{"formula": "Y2Cu4Sb5", "sg": "I4/mmm", "xc": "DFT-HSE06", "density of states within about 0.4 eV of the Fermi energy [states/eV per atom]": 0.255}
{"formula": "Cu2WSe5", "sg": "C2/m", "xc": "optB88-vdW", "density of states within about 0.4 eV of the Fermi energy [states/eV per atom]": 0.469}
{"formula": "Sc3As2Se", "sg": "P63/mmc, No. 194", "case": "at the lattice parameters of Sc3As2Te", "xc": "SCAN+rVV10", "density of states within about 0.4 eV of the Fermi energy [states/eV per atom]": 0.344}
{"formula": "Nb4O5", "sg": "P42/nmc", "case": "-1.6% biaxial strain in the (110) plane", "xc": "DFT-PBEsol", "density of states within about 0.4 eV of the Fermi energy [states/eV per atom]": 0.288, "energy difference ΔE with respect to the unstrained lattice [meV per atom]": 8.872, "half-trace of the in-plane stress tensor (compression negative) [GPa]": -7.485}
{"formula": "Pd6AuCu2Sn3", "sg": "Pmmm, No. 47", "case": "-2.25% (010) biaxial strain", "xc": "r2SCAN+SOC", "density of states within about 0.4 eV of the Fermi energy [states/eV per atom]": 0.434}
{"formula": "Pt7Ni5", "sg": "Pmm2, No. 25", "case": "+2% (010) biaxial strain, out-of-plane dimension fixed", "xc": "DFT-r2SCAN", "density of states within about 0.4 eV of the Fermi energy [states/eV per atom]": 0.795, "spin polarisation of the electronic states near the Fermi level [%]": -38.00, "largest atomic spin magnetic moment [μ_B]": 1.109, "energy difference ΔE with respect to the unstrained lattice [meV per atom]": 16.61, "half-trace of the in-plane stress tensor (compression negative) [GPa]": 9.250}
{"formula": "NbPt3S8", "sg": "C2/m, No. 12", "xc": "rev-vdW-DF2", "density of states within about 0.4 eV of the Fermi energy [states/eV per atom]": 0.288}
{"formula": "HfTaSe4", "sg": "P-3m1", "xc": "DFT (LDA)", "density of states within about 0.4 eV of the Fermi energy [states/eV per atom]": 0.366}
{"formula": "NpSi2", "sg": "C2/c, No. 15", "case": "+3.6% [010] uniaxial strain", "xc": "DFT-PBEsol", "density of states within about 0.4 eV of the Fermi energy [states/eV per atom]": 1.892, "largest atomic spin magnetic moment [μ_B]": 3.369, "applied uniaxial stress (σ > 0 for tension) [GPa]": 6.876}
{"formula": "H2CoO2", "case": "ultrathin sheet, FM configuration", "xc": "DFT-PBEsol", "density of states within about 0.4 eV of the Fermi energy [states/eV per atom]": 0.584, "spin polarisation of the electronic states near the Fermi level [%]": -91.86, "largest atomic spin magnetic moment [μ_B]": 2.603}
{"formula": "Ta2Ni5Pd5", "sg": "Pmmm, No. 47", "case": "-2% [010] uniaxial strain", "xc": "DFT-PBEsol", "density of states within about 0.4 eV of the Fermi energy [states/eV per atom]": 0.772, "energy difference ΔE with respect to the unstrained lattice [meV per atom]": 3.032, "applied uniaxial stress (σ > 0 for tension) [GPa]": -3.594}
{"formula": "ZrB12", "sg": "Fm-3m, No. 225", "case": "+2% (001) biaxial strain", "xc": "DFT (LDA)", "density of states within about 0.4 eV of the Fermi energy [states/eV per atom]": 0.104}